First-principles data

crystal & space group & functional & result & expt. \\
\hline
Rb2Ba2W3O12 & C2, No. 5 & r2SCAN & atomic volume 18.4 Å³/atom & - \\
Li4ScCoSn2 & R3m, No. 160 & r2SCAN & enthalpy of formation -0.41 eV/atom & - \\
Lu2MgS4 & Pnma, No. 62 & DD-r2SCANH with spin-orbit coupling & calculated energy band gap 4.13 eV & - \\
rubidium sulfide (Rb2S) & I4_1/amd, No. 141 & r2SCAN+rVV10 & net spin moment 0.00 Bohr magnetons per atom & - \\
AuCd & P222_1, No. 17 & r2SCAN & net spin moment 0.00 Bohr magnetons per atom & - \\
YMnBe & P6_3/mmc, No. 194 & r2SCAN & largest site-resolved magnetic moment 3.91 μ_B; μ_0M 0.78 T; magnitude of the spin polarisation of the Fermi-level density of states 31 %; energy gain of the FM state over the most stable alternative spin configuration 79 meV per magnetic atom & - \\
TiPtBe2 & Fm-3m, No. 225 & r2SCAN & volumetric mass density 9.34 g/cm3; atomization energy per atom 5.10 eV/atom; electronic density of states at the Fermi level N(E_F) 0.678 per eV per atom & - \\
KBe2PS & I4mm, No. 107 & r2SCAN & enthalpy of formation -0.88 eV/atom & - \\
Ba2CoFeO6 & P4mm, No. 99 & r2SCAN+U & net spin moment 0.70 Bohr magnetons per atom & - \\
Lu2BeSe4 & Fd-3m, No. 227 & r2SCAN+rVV10 & atomic volume 23.5 Å³/atom & - \\
Na3MgO(PO4) & Pna2_1, No. 33 & r2SCAN & net spin moment 0.00 Bohr magnetons per atom & - \\
CeNi4Tl & F-43m & r2SCAN & volumetric mass density 10.85 g/cm3; decomposition energy (negative if stable) 61 meV atom⁻¹; atomization energy per atom 4.34 eV/atom; electronic density of states at the Fermi level N(E_F) 1.11 per eV per atom & - \\
BaNiCo3O8 & R-3m, No. 166 & r2SCAN+U & atomic volume 13.6 Å³/atom & - \\
Mg2P2Se6 & R-3, No. 148 & r2SCAN+rVV10 & net spin moment 0.00 Bohr magnetons per atom & - \\
chromium monotelluride (CrTe) & P-3m1, No. 164 & r2SCAN+rVV10 & calculated energy band gap 0.00 eV & CrTe (B8_1 (NiAs type), P63/mmc): band gap 0 eV (metallic, no gap) \\
Lu2SbS3I3 & P21/m & r2SCAN+D4 & volumetric mass density 5.23 g/cm3; decomposition energy (negative if stable) 38 meV atom⁻¹ & - \\
SbAsTe2I2 & Cm, No. 8 & HSE06 & calculated lowest direct bandgap 1.48 eV & - \\
Ba3BeO3Te & R-3c & PBE & enthalpy of formation -2.36 eV/atom & - \\
KCu2TaSe4 & Ama2, No. 40 & PBE & volumetric mass density 5.05 g/cm3; decomposition energy (negative if stable) 1 meV atom⁻¹; atomization energy per atom 4.06 eV/atom & - \\
α-gadolinium sesquisulfide & - & r2SCAN & enthalpy of formation -2.35 eV/atom & - \\
Be2As2O7 & Cmmm & r2SCAN+rVV10 & bulk elastic modulus 188 GPa & - \\
CdGaAlTe4 & I-4, No. 82 & r2SCAN+rVV10 & enthalpy of formation -0.48 eV/atom & - \\
lithium manganese silicate (Li2MnSiO4) & P1, No. 1 & HSE06 & E_g (HSE06) 4.73 eV & - \\
Ba2SrCl6 & P-6, No. 174 & HSE06 & calculated lowest direct bandgap 5.99 eV & - \\